At the AM05 level, the (110) facet of tetragonal CrPd4Au4 (space group I4/mmm) (11.9 Å film) (remark: not the ground state) shows a work function of 4.90 eV. At the PBEsol level, the (001) surface of Zr4Al (space group I4/m) (6.4 Å film) shows a work function of 3.69 eV. According to BLYP, a (101) film of MgZr2Au3 (about 12 Å thick ({301} on the underlying tetragonal axes)) has a work function of 3.68 eV. At the r²SCAN level, the (001) facet of tetragonal NiPt (space group I4_1/amd) (3.8 Å film) shows a work function of 5.41 eV. At the PBEsol level, the (11-20) surface of Co3AgCu2 (space group P3m1) (7.7 Å film) shows a work function of 4.39 eV. At the PBEsol level, the (110) surface of Fe2Pd8Au (space group C2/m) (11.2 Å film) shows a work function of 4.76 eV. At the PBEsol level, the (100) surface of Ce2Pd2Cd (space group P4/mbm) (11.5 Å film) shows a work function of 2.89 eV. At the HSE06 level, the (001) facet of orthorhombic Ir2Si (space group Pnma) (15.3 Å film) shows a work function of 5.07 eV. According to WC, a thin film exposing the (100) face of ScAlGe (about 8 Å thick (on the ordered crystal's own axes), with Ga for the outermost Al) has a work function of 3.21 eV. At the LDA level, a sheet of WReTe4 (space group P-1) (1 layer) (remark: doubtful) shows a work function of 4.60 eV. At the LDA level, the (110) surface of NbW2Mo4 (space group Fmmm) (6.4 Å film) shows a work function of 3.98 eV. At the HSE12s level, a thin film exposing the (100) face of RuCoNiAl (about 7 Å thick) (remark: doubtful) shows a work function of 4.16 eV. At the PBEsol level, the (110) facet of tetragonal Rh5Pt3 (space group P4/mmm) (5.7 Å film) shows a work function of 5.35 eV. At the HSE06 level, the (110) facet of cubic MgNbOsGa (space group F-43m) (15.5 Å film) (remark: doubtful) shows a work function of 4.24 eV. According to LDA, a thin film exposing the (010) face of TiV6Mo5 (about 13 Å thick ({110} on the underlying cubic axes)) has a work function of 4.59 eV. At the HSE06 level, the (11-20) surface of VMo2CrN4 (space group P-6m2) (5.5 Å film) shows a work function of 4.14 eV. At the r²SCAN level, the (100) facet of tetragonal WCo2Pt (space group I-4m2) (3.7 Å film) shows a work function of 4.80 eV. According to SCAN+rVV10, the (110) surface of RuRh3 (space group P4/mmm) (3.8 Å film) has a work function of 5.24 eV. At the PBEsol level, the (010) facet of orthorhombic ScHf2NiCu2Al3 (space group Amm2) (22.3 Å film) shows a work function of 3.69 eV. According to HSE06, a thin film exposing the (001) face of V4Pd5 (about 7 Å thick) has a work function of 4.25 eV. According to optPBE-vdW, the (100) facet of tetragonal Au4Cu3 (space group I4/mmm) (7.3 Å film) has a work function of 4.92 eV. At the r²SCAN level, the (10-10) surface of Mg3Y3IrZn2 (space group P-62m) (12.3 Å film) shows a work function of 3.03 eV. At the rMS-RPBEl level, the (101) facet of tetragonal MgPd5Ag4 (space group P4/mmm) (12.3 Å film) (remark: doubtful) shows a work function of 4.24 eV. At the vdW-DF-cx level, the (010) facet of orthorhombic Ti3Nb (space group Amm2) (7.9 Å film) shows a work function of 2.81 eV.